Computed values

Task: estimate the PBEsol on rescaled r2SCAN geometries result for P at a vacancy trap on the N sublattice of ditantalum nitride (P$\bar{3}$1m, trigonal) (ground-state N site, CN of P = 6 Ta, including the cost of creating the vacancy, P delivered from PH$_3$ with H$_2$ evolved, N to its elemental state) (remark: not checked against measurements).
Answer: solution energy E$_{sol}$ excluding zero-point energy 3.44 eV and ZPE-corrected solution energy (ZPE from r2SCAN) 3.29 eV

Task: estimate the r2SCAN meta-GGA result for interstitially incorporated Be in amorphous Ta$_{50}$N$_{32}$O$_{18}$ (relaxed from the largest voids, site-averaged) (remark: not checked against measurements; a learned potential made the glass).
Answer: solution energy with respect to elemental bulk Be -0.86 eV

Task: estimate the r2SCAN+rVV10 on r2SCAN geometries result for an additional Zn atom in BPSG containing three B and two P atoms for every 14 Si atoms (q = 0, average of the lowest-energy sites of the cells) (remark: not checked against measurements; the glass is a bond-switching model).
Answer: solution energy with respect to elemental bulk Zn 1.02 eV and solution energy referenced to the isolated Zn atom -0.67 eV

Q: What does r2SCAN+rVV10 give for one N2 molecule in amorphous MgSiO3 (at one cell's lowest site, centred 2.6 Å from the nearest atom of the undisturbed glass, closest contact N to Mg 2.19 Å) (remark: not checked against measurements; a learned potential made the glass; bonds of the glass change)?
A: The dissolution energy (referenced to the free gas, negative if favorable) is 0.25 eV and the zero-point vibrational energy (ZPVE) correction to the solution energy is 0.07 eV.

Task: estimate the PBEsol on r2SCAN geometries result for Ge in an interstitial position (Ge$_{\mathrm{i}}$) in niobium carbide (Fm$\bar{3}$m, cubic) (remark: not checked against measurements; the ideal crystal is unstable in this method; it pushes an atom of C off its site).
Answer: Ge defect formation energy (reference: elemental bulk Ge) 7.48 eV

Task: estimate the r2SCAN meta-GGA result for interstitial I in RuSi (Pm-3m) (most stable site, I takes a site of Si and pushes that atom out, I next to 8 Ru and 7 Si, host Si displaced off the lattice sites, I taken from I2 gas) (remark: not checked against measurements; the small cell strains the interstitial, raising its energy).
Answer: solution energy E$_{sol}$ excluding zero-point energy 12.48 eV and heat of solution with zero-point correction 12.51 eV

Q: What does RPBE on rescaled r2SCAN geometries give for P at a vacancy trap on the Al sublattice of trinickel aluminide (Pm$\bar{3}$m, cubic) (P uptake from PH$_3$ with H$_2$ evolution, at a site bordered by 12 Ni, counting the cost of creating the vacancy by moving one Al to its elemental phase) (remark: not checked against measurements; run without spin, though r2SCAN would give the crystal moments)?
A: The solution energy E$_{sol}$ excluding zero-point energy is 0.75 eV and the ZPE-corrected solution energy (ZPE from r2SCAN) is 0.55 eV.

Task: estimate the RPBE on rescaled r2SCAN geometries result for F in an interstitial position (F$_{\mathrm{i}}$) in iridium monosilicide (Pnma, orthorhombic) (lowest-energy site, F referenced to HF with H$_2$ as by-product) (remark: not checked against measurements).
Answer: solution energy E$_{sol}$ excluding zero-point energy 3.59 eV and ZPE-corrected solution energy (ZPE from r2SCAN) 3.55 eV

Task: estimate the r2SCAN+rVV10 on r2SCAN geometries result for interstitial Pt in a-SiCN:H with 39 at.% H (defect charge +1, E$_F$ at mid-gap, mean over cells (lowest-energy site in each)) (remark: not checked against measurements; the glass is a bond-switching model).
Answer: solution energy with respect to elemental bulk Pt 2.45 eV and solution energy referenced to the isolated Pt atom -3.66 eV

Task: estimate the RPBE on r2SCAN geometries result for a substitutional Sb impurity at the N site (Sb$_{\mathrm{N}}$) in Ti$_2$CN (I4$_1$/amd, tetragonal) (ordered alloy) (remark: not checked against measurements).
Answer: dissolution energy of Sb with bulk Sb and N$_2$ as reference states 8.90 eV

Task: estimate the r2SCAN+rVV10 on r2SCAN geometries result for a single Ti interstitial in amorphous SiOₓ, x = 1.5 (defect charge +2, E$_F$ at mid-gap, mean over cells (lowest-energy site in each)) (remark: not checked against measurements; the glass is a bond-switching model; the glass settled further in some cells).
Answer: solution energy with respect to elemental bulk Ti 2.50 eV and solution energy referenced to the isolated Ti atom -2.38 eV

Q: What does RPBE on r2SCAN geometries give for a substitutional Ca impurity at the Sc site (Ca$_{\mathrm{Sc}}$) in ScAl (Pm$\bar{3}$m, cubic) (rich limits from the elemental reference phases or the onset of spontaneous vacancy formation, neglecting secondary compound phases) (remark: not checked against measurements)?
A: The heat of solution of bulk calcium at the Sc-rich limit is 0.85 eV and the heat of solution of bulk calcium at the Al-rich limit is -0.01 eV.